Calculated properties

Formula & System & Method & Remark & Harmonic wavenumber of the band's lowest mode [cm-1] & Harmonic wavenumber of the band's highest mode [cm-1] \\
\hline
clean Al(111) surface & band of the antisymmetric Hf-Cl stretch of Cl bonded to Hf (2 modes per cell) at the reacting site after the step HfCl4 → HfCl3* + Cl*, 1.1 nm² cell & r2SCAN+rVV10 & such values missed their lab check in r2SCAN+rVV10; the product may have lower forms & 357 & 361 \\